Simulation summary

monoclinic Pb₂MgMoO₆ (#12); DFT (PBE); min. NN distance for Pb: 2.590 angstrom
orthorhombic PbSrZr₂O₆ (#38); DFT (r2SCAN) (remark: doubtful); min. NN distance for Pb: 2.334 angstrom
monoclinic Pb₂ZrHfO₆ (#8); DFT (PBE) (remark: doubtful); min. NN distance for Pb: 2.455 angstrom
monoclinic PbSnS₂ (#8); rev-vdW-DF2; min. NN distance for Pb: 2.940 angstrom